Q: What does ωB97M-V//ωB97X-D3(BJ) give for the gas-phase electron-impact dissociative ionization ZrOBr + e⁻ → Br⁺ + ZrO + 2e⁻ (remark: not checked against measurements; a ground state's spin is unsure; spin-contaminated)?
A: The thermochemical threshold Eth(0 K) is 15.80 eV.

Task: estimate the CCSD(T)//ωB97X-D3(BJ) result for the gas-phase dissociative electron attachment e⁻ + acnac → CH3C(O)CHC(CH3)NCH2⁻ + H (parent molecule: the neutral radical of the 4-methylamino-3-penten-2-onato ligand) (remark: not checked against measurements).
Answer: thermochemical threshold Eth(0 K) 1.19 eV

Q: What does PBE0-D3(BJ)//ωB97X-D3(BJ) give for InH2⁺ formation from gas-phase InH2Cl (e⁻ + InH2Cl → InH2⁺ + Cl + 2e⁻) (remark: not checked against measurements)?
A: The thermochemical threshold Eth(0 K) is 10.85 eV.

Q: What does PBE0-D3(BJ)//ωB97X-D3(BJ) give for the gas-phase dissociative ionization e⁻ + SbCl2(SMe) → SbCl(SMe) + Cl⁺ + 2 e⁻ (remark: not checked against measurements)?
A: The thermochemical threshold Eth(0 K) is 16.35 eV.

Task: estimate the PBE0-D3(BJ)//ωB97X-D3(BJ) result for the gas-phase electron-impact dissociative ionization WOBr3 + e⁻ → O⁺ + WBr3 + 2e⁻ (remark: not checked against measurements).
Answer: thermochemical threshold Eth(0 K) 20.71 eV

Q: What does PBE0-D3(BJ)//ωB97X-D3(BJ) give for the gas-phase ion-pair dissociation e⁻ + MoI3 → MoI2⁺ + I⁻ + e⁻ (remark: not checked against measurements)?
A: The thermochemical threshold Eth(0 K) is 7.76 eV.

Q: What does CCSD(T)//ωB97X-D3(BJ) give for the gas-phase dissociative ionization e⁻ + BH3(OH2) → BH3 + H2O⁺ + 2 e⁻ (remark: not checked against measurements)?
A: The thermochemical threshold Eth(0 K) is 12.98 eV.

Q: What does r2SCAN-D4//ωB97X-D3(BJ) give for the dissociative attachment process e + C2H6 → H + C2H5⁻ in the gas phase (parent molecule: ethane) (remark: not checked against measurements)?
A: The thermochemical threshold Eth(0 K) is 4.48 eV.

Q: What does r2SCAN-D4//ωB97X-D3(BJ) give for the gas-phase dissociative ionization e⁻ + GaEt3 → GaEt2 + C2H5⁺ + 2 e⁻ (remark: not checked against measurements)?
A: The thermochemical threshold Eth(0 K) is 11.00 eV.

Q: What does B2GP-PLYP-D3(BJ)//ωB97X-D3(BJ) give for the gas-phase DEA reaction CHF=CH + e⁻ → CHFC + H⁻ (parent molecule: 2-fluorovinyl radical) (remark: not checked against measurements)?
A: The thermochemical threshold Eth(0 K) is 3.57 eV.

Q: What does PBE0-D3(BJ)//ωB97X-D3(BJ) give for the gas-phase dissociative electron attachment e⁻ + iPrOH → iPr + OH⁻ (parent molecule: isopropanol) (remark: not checked against measurements)?
A: The thermochemical threshold Eth(0 K) is 2.27 eV.

Task: estimate the B2GP-PLYP-D3(BJ)//ωB97X-D3(BJ) result for the gas-phase dissociative electron attachment e⁻ + V(SH)4 → V(SH)3⁻ + SH (remark: not checked against measurements).
Answer: thermochemical threshold Eth(0 K) 0.71 eV

Task: estimate the CCSD(T)//ωB97X-D3(BJ) result for SiHF⁺ formation from gas-phase SiHFCl (e⁻ + SiHFCl → SiHF⁺ + Cl + 2e⁻) (remark: not checked against measurements).
Answer: thermochemical threshold Eth(0 K) 12.81 eV

Task: estimate the PBE0-D3(BJ)//ωB97X-D3(BJ) result for dissociative ionization of gaseous Al(SiH3)Cl to AlCl⁺ + SiH3 + 2e⁻ by electron impact (remark: not checked against measurements).
Answer: thermochemical threshold Eth(0 K) 10.29 eV

Q: What does B2GP-PLYP-D3(BJ)//ωB97X-D3(BJ) give for the gas-phase dissociative ionization e⁻ + W(vinyl)Cl5 → WCl5⁺ + C2H3 + 2 e⁻ (remark: not checked against measurements)?
A: The thermochemical threshold Eth(0 K) is 10.02 eV.

Task: estimate the ωB97M-V//ωB97X-D3(BJ) result for the gas-phase ion-pair formation e⁻ + ZnH(OMe) → Zn(OMe)⁺ + H⁻ + e⁻ (remark: not checked against measurements).
Answer: thermochemical threshold Eth(0 K) 11.13 eV

Q: What does B2GP-PLYP-D3(BJ)//ωB97X-D3(BJ) give for the dissociative attachment process e + SnH(CF3) → H + Sn(CF3)⁻ in the gas phase (remark: not checked against measurements)?
A: The thermochemical threshold Eth(0 K) is 0.86 eV.

Q: What does r2SCAN-D4//ωB97X-D3(BJ) give for the gas-phase ion-pair dissociation e⁻ + MoSF3 → MoF3⁺ + S⁻ + e⁻ (remark: not checked against measurements)?
A: The thermochemical threshold Eth(0 K) is 11.40 eV.

Task: estimate the r2SCAN-D4//ωB97X-D3(BJ) result for the gas-phase dissociative ionization e⁻ + GeF4(NHMe2) → GeF3(NHMe2)⁺ + F + 2 e⁻ (remark: not checked against measurements).
Answer: thermochemical threshold Eth(0 K) 11.84 eV

Task: estimate the ωB97M-V//ωB97X-D3(BJ) result for the gas-phase dissociative ionization e⁻ + iPrOH → CH3CHOH⁺ + CH3 + 2 e⁻ (parent molecule: isopropanol).
Answer: thermochemical threshold Eth(0 K) 10.28 eV

Q: What does PBE0-D3(BJ)//ωB97X-D3(BJ) give for the gas-phase ion-pair formation e⁻ + Mo(iPrCp)2H → Mo(iPrCp)2⁺ + H⁻ + e⁻ (remark: not checked against measurements)?
A: The thermochemical threshold Eth(0 K) is 7.53 eV.

Q: What does B2GP-PLYP-D3(BJ)//ωB97X-D3(BJ) give for the gas-phase dissociative electron attachment e⁻ + nOctSH → CH3CH2CH2CH2CH2CH2CH2⁻ + CH2SH (parent molecule: 1-octanethiol) (remark: not checked against measurements)?
A: The thermochemical threshold Eth(0 K) is 3.49 eV.

Task: estimate the CCSD(T)//ωB97X-D3(BJ) result for the gas-phase dissociative electron attachment e⁻ + BMeF2 → BMeF⁻ + F (remark: not checked against measurements).
Answer: thermochemical threshold Eth(0 K) 6.99 eV

Task: estimate the B2GP-PLYP-D3(BJ)//ωB97X-D3(BJ) result for the gas-phase electron-impact dissociative ionization RhI(CO)2 + e⁻ → I⁺ + Rh(CO)2 + 2e⁻ (remark: not checked against measurements; includes a large, rough spin-orbit shift).
Answer: thermochemical threshold Eth(0 K) 12.95 eV